Simulation summary

At the r2SCAN + a Boltzmann size-effect model level, orthorhombic LuSi [No. 63] ((001) single crystal, in-plane transport perpendicular to [100], fully diffuse surface scattering (p = 0)) (remark: not checked against measurements; its bulk resistivity comes from a calculation that missed its lab check) shows a thin-film resistivity at 295 K (5 nm thick) of 90.9 μΩ cm, a thin-film resistivity at 295 K (10 nm thick) of 60.7 μΩ cm and a thin-film resistivity at 295 K (20 nm thick) of 44.9 μΩ cm.
At the PBEsol + a Boltzmann size-effect model level, hexagonal LuCd2 [No. 191] ((10-11) single crystal, in-plane transport perpendicular to [-12-10], fully diffuse surface scattering (p = 0)) (remark: not checked against measurements; its bulk resistivity comes from a calculation that missed its lab check; the phonons aren't converged; the lattice has imaginary phonons at 295 K in one or more functionals) shows a thin-film resistivity at 295 K (5 nm thick) of 30.8 μΩ cm, a thin-film resistivity at 295 K (10 nm thick) of 23.1 μΩ cm and a thin-film resistivity at 295 K (20 nm thick) of 19.3 μΩ cm.